Computed values

Q: What does HSE06 on r2SCAN geometries give for an O atom (bonded to 1 In, 1 Ga and 2 Zn; 3.78 Å from the defect) at interstitial H (charge +1; as a hydroxyl; nearest metals Ga at 2.3 Å, In at 2.6 Å, Ga at 2.6 Å, Zn at 2.7 Å and Ga at 2.9 Å) in amorphous-phase InGaZnO4 (remark: such values missed their lab check; a learned potential made the glass)?
A: The electric quadrupole coupling constant C_Q of the O-17 nucleus is -2.98 MHz.